First-principles data

At the MS2 level, Zr₂HF (P4̄m2, #115) shows an electronic density of states near the Fermi level (within about 0.4 eV) of 0.472 states/eV per atom.